First-principles data

substitutional W on the Ni site at the Σ3 (111)[11̄0] symmetric tilt grain boundary of CsCl-type NiAl (energetically preferred site, 0.57 nm² of boundary area per solute atom) was studied in DFT (r2SCAN), where its closest W-Al separation at the solute atom equals 2.56 Å, its closest W-Ni separation at the solute atom equals 2.73 Å, its Bader charge of the W solute equals -2.74 e, its Hirshfeld magnetic moment of the W solute equals 0.00 μB and its Voronoi atomic volume of segregated W equals 12.7 Å³.